When gaseous [MoF4]2 is calculated with r²SCAN-D4//PBE0-D3(BJ) (remark: a ground state's spin is unsure), the energy of the broken-symmetry singlet relative to the quintet is 1.5 kJ/mol.